DFT results

Crystal; Symmetry; System; Theory; WF [eV]
(110)-oriented VWGeSi3 surface; P4mm; 9.0 Å thick; r2SCAN+SOC; 4.26
(11-20)-oriented SrLaCu2As2 surface; P-3m1; 4.2 Å thick; SG4; 2.86
(010)-oriented In3Se2S2 surface; C2/m; 3.9 Å thick; HSE06; 5.57
ScAgAs2; P4/nmm; (101) surface, 10.7 Å film; PBEsol; 3.51